## L21 Co₂FeGa(100) grown on normal spinel MgIn₂S₄(100)
r²SCAN+rVV10 results
remark: this method failed a lab check: work of separation
W_sep: 1.98 J m-2

## Cu(111) coating on X1 oxyorthosilicate-type La₂SiO₅(1̄01)
r²SCAN+rVV10 results
remark: this method failed a lab check: a work of adhesion's change between two substrates
W_sep: 0.90 J m-2
work of adhesion (capped at twice the metal surface energy): 0.90 J m-2
Young contact angle θ_Y: 121 degrees

## NaCl-type NdS(100) grown on CsCl-type VTc(100)
r²SCAN+rVV10 results
W_sep: 2.18 J m-2
shortest distance across the interface: 2.45 angstrom
V_CPD: -1.71 eV

## Fd-3m ZrW2(100) on Pnma PrScO3(100)
r²SCAN+rVV10 results
remark: this method failed a lab check: work of separation
W_sep: 2.03 J m-2

## trigonal Ag₂F(101̄0) grown on tetragonal InGaP₂(100) [zincblende (110)]
r²SCAN+rVV10 results
remark: this method failed a lab check: work of separation
W_sep: 1.59 J m-2

## B2 LiTl(110) grown on orthorhombic Sb₂S₃(100)
r²SCAN+rVV10 results
remark: this method failed a lab check: work of separation
W_sep: 0.60 J m-2

## FeB-type TiB(210) grown on β-MoTe₂(001)
r²SCAN+rVV10 results
W_sep: 1.12 J m-2
shortest distance across the interface: 2.47 angstrom
V_CPD: -0.49 eV

## hexagonal YCu₅(0001) grown on rhombohedral Bi₂Se₃(0001)
r²SCAN+rVV10 results
remark: this method failed a lab check: work of separation
W_sep: 1.71 J m-2